{"compound": "LaSc₁₅In₁₆S₄₈", "space_group": "P1, #1", "method": "HSE06+D3", "net magnetic moment μ [Bohr magnetons per atom]": 0.00}
{"compound": "CuIn₂Ga₂Sb₂PTe₂", "space_group": "I-4m2, #119", "method": "r2SCAN+rVV10", "net magnetic moment μ [Bohr magnetons per atom]": 0.00}
{"compound": "α-lithium metagallate", "space_group": "R-3m, #166", "method": "DFT-r2SCAN", "net magnetic moment μ [Bohr magnetons per atom]": 0.00}
{"compound": "Ta₂ReS₆", "space_group": "Cm, #8", "method": "optB86b-vdW", "net magnetic moment μ [Bohr magnetons per atom]": 0.00}
{"compound": "MgGa₂Al", "space_group": "Pnma, #62", "method": "r2SCAN+rVV10", "net magnetic moment μ [Bohr magnetons per atom]": 0.00}
{"compound": "CaIn", "space_group": "I4/mmm", "method": "DFT-r2SCAN", "net magnetic moment μ [Bohr magnetons per atom]": 0.00}
{"compound": "Si₂Te", "space_group": "Cmcm, #63", "method": "r2SCAN+D4", "net magnetic moment μ [Bohr magnetons per atom]": 0.00}
{"compound": "Ti₁₆Sn₃WO₄₀", "space_group": "P1, #1", "method": "DFT-r2SCAN", "remark": "the magnetic order is undecided", "net magnetic moment μ [Bohr magnetons per atom]": 0.03}
{"compound": "La6InSi2", "space_group": "Immm", "method": "DFT-r2SCAN", "remark": "the magnetic order is undecided", "net magnetic moment μ [Bohr magnetons per atom]": 0.08}
{"compound": "ThCo₂Ni₃", "space_group": "Cmmm, #65", "method": "DFT-r2SCAN", "net magnetic moment μ [Bohr magnetons per atom]": 0.57}
{"compound": "Cd₃Pt(H₂PO₃)₈·4H₂O", "space_group": "P1, #1", "method": "r2SCAN+rVV10", "remark": "the magnetic order is undecided", "net magnetic moment μ [Bohr magnetons per atom]": 0.03}
{"compound": "MgZn₇In₈P₈S₈", "space_group": "P1, #1", "method": "DFT-HSE06", "net magnetic moment μ [Bohr magnetons per atom]": 0.00}
{"compound": "Sr5Sn3", "space_group": "I4/mcm", "method": "DFT-r2SCAN", "net magnetic moment μ [Bohr magnetons per atom]": 0.00}
{"compound": "Rb₂AgTaS₄", "space_group": "Fddd, #70", "method": "r2SCAN+rVV10", "net magnetic moment μ [Bohr magnetons per atom]": 0.00}
{"compound": "MnIn₃₁P₃₂", "space_group": "P-43m, #215", "method": "DFT-r2SCAN", "remark": "the magnetic order is undecided", "net magnetic moment μ [Bohr magnetons per atom]": 0.06}
{"compound": "ScHf5N4", "space_group": "C2/m", "method": "DFT-PBEsol", "net magnetic moment μ [Bohr magnetons per atom]": 0.00}
{"compound": "Y7Pt3", "space_group": "P63mc", "method": "DFT-r2SCAN", "net magnetic moment μ [Bohr magnetons per atom]": 0.25}
{"compound": "La27Ir17Zn", "space_group": "P1", "method": "DFT-r2SCAN", "remark": "the magnetic order is undecided", "net magnetic moment μ [Bohr magnetons per atom]": 0.04}
{"compound": "ScIr2In", "space_group": "P4/mmm", "method": "DFT-r2SCAN", "net magnetic moment μ [Bohr magnetons per atom]": 0.00}
{"compound": "orthorhombic barium metatitanate", "method": "DFT-r2SCAN", "net magnetic moment μ [Bohr magnetons per atom]": 0.00}
{"compound": "Sc₁₀Ga₃Sb₃", "space_group": "P-62m, #189", "method": "r2SCAN+rVV10", "remark": "the magnetic order is undecided", "net magnetic moment μ [Bohr magnetons per atom]": 0.04}
{"compound": "KCrO2", "space_group": "R-3m", "method": "DFT-r2SCAN", "net magnetic moment μ [Bohr magnetons per atom]": 0.00}
{"compound": "CsAgTe₃", "space_group": "C2/c, #15", "method": "DFT-r2SCAN", "net magnetic moment μ [Bohr magnetons per atom]": 0.00}
{"compound": "La₇Ga₁₆ZrO₃₆", "space_group": "P1, #1", "method": "HSEsol", "remark": "the magnetic order is undecided", "net magnetic moment μ [Bohr magnetons per atom]": 0.02}